| formula | symmetry | functional | bulk modulus [GPa] |
|---|---|---|---|
| rhombohedral Hf₃N₈TiZr₃ | R-3m | r²SCAN | 252 |
| monoclinic O₅PSb | C2/c | r²SCAN | 101 |
| tetragonal CuZr₃ | P4/mmm | r²SCAN | 106 |
| hexagonal Cu₂MgSc | P6₃/mmc | r²SCAN | 86 |
| cubic Fe₄NbPd | F-43m | r²SCAN | 183 |
| antiperovskite OPbYb₃ | - | r²SCAN | 66 |
| tetragonal Ca₄PSi | P4/mmm | r²SCAN | 44 |
| hexagonal B₅Cu₃Pt₉ | P-62m | r²SCAN | 248 |
| La2Au2As3 | C2/m | r²SCAN | 76 |
| tetragonal Ag₃CoTi₈ | P4/mmm | r²SCAN | 125 |
| orthorhombic Al₄MgNi | Pmma | r²SCAN | 93 |
| rhombohedral Au₂Ba₆IrPt | R3 | r²SCAN | 26 |
| CaBe2As2 | P-3m1 | r²SCAN | 75 |
| tetragonal GeSe₃Y₄ | I4/mmm | r²SCAN | 79 |
| Y2Cu3Zn | Cm | r²SCAN | 85 |
| Ru2Rh3 | C2/m | r²SCAN | 303 |
| orthorhombic F₃NaNi | Cmcm | r2SCAN+U | 77 |
| tetragonal BBaNRh | P4/nmm | r²SCAN | 102 |
| monoclinic As₃BiSe₆ | P2₁/m | r2SCAN+rVV10 | 29 |
| tetragonal La₄Sb₈Zn₃ | I-42m | r2SCAN+rVV10 | 61 |
| trigonal CrInO₆Te | P-31c | r2SCAN+U | 176 |
| Ta3Ru4Al | P4/mmm | r²SCAN | 252 |
| tetragonal Co₅Pt₄ | I4/mmm | r²SCAN | 229 |
| tetragonal As₂InO₈Y | I-4m2 | r²SCAN | 142 |